First-principles data

Calculations on Cu2Au2In3Sn (space group Pmm2) with PET-OMat-S (machine-learned potential) (remark: without LO-TO splitting) yield a highest zone-center phonon frequency of 165 cm⁻¹.
With PET-OMat-S (machine-learned potential), we obtain for Ag$_2$MnCl$_4$ (space group #82) a volume of 28.8 Å³ per atom.
With MEAM (force field), we obtain for PtCu3 (space group Pmm2) (-1% uniaxial strain along [010]) (remark: doubtful: it relaxed to a cell whose proportions differ from the given one's by over 8%) a volume of 12.8 Å³ per atom.
Calculations on CaCu2Ga (space group R-3m) with PBEsol yield a bulk modulus of 63 GPa.
Calculations on Ru$_6$HfGe$_4$ (space group #187) with vdW-DF2 yield a formation energy of -0.04 eV per atom.
With PBEsol, we obtain for Ba$_2$Ag$_2$SnSe$_4$S (space group #8) a density of 6.226 g/cm³, a mean distance to the nearest neighbour of 2.753 Å, a lattice constant a of 12.93 Å, a lattice constant b of 4.203 Å, a lattice constant c of 10.69 Å and a β of the conventional cell of 118.4 °.
With PBEsol, we obtain for Sc$_4$RuNi$_2$Zn (space group #166) (remark: without LO-TO splitting) a highest zone-center phonon frequency of 265 cm⁻¹.
With r2SCAN, we obtain for Ba$_3$IrO$_6$ (space group #12) (-2.4% biaxial strain in the (010) plane) (remark: doubtful: two programs disagree under PBEsol) a largest spin moment on one atom of 1.648 μB and an energy relative to the unstrained cell of 10.67 meV/atom.
With PBEsol, we obtain for PuTl$_3$ (space group #221) (+1.5% biaxial strain in the (111) plane) a lattice constant a of 4.718 Å, a density of 13.56 g/cm³, a mean distance to the nearest neighbour of 3.309 Å, a shortest distance from Tl to its first shell of neighbours of 3.309 Å, a longest distance from Tl to its first shell of neighbours of 3.362 Å and a strain normal to the (111) plane of -0.917 %. In the lab, unstrained PuTl3 (disordered Mg type, P63/mmc) shows a density of 12.4 g/cm³ (from X-ray cell).
With DD-PBE0, we obtain for Ge$_{20}$H$_{46}$N$_2$O$_2$Zn$_2$ (space group #2) a theoretical band gap of 4.87 eV.
With AM05, we obtain for InGa$_5$AsSb$_5$ (space group #156) (+1.2% uniaxial strain along [0001]) a volume of 28.9 Å³ per atom.
Calculations on InAlWO6 (space group P-31c) ((11-20) plane strained biaxially by -1.2%) with PBEsol yield a volume of 10.9 Å³ per atom.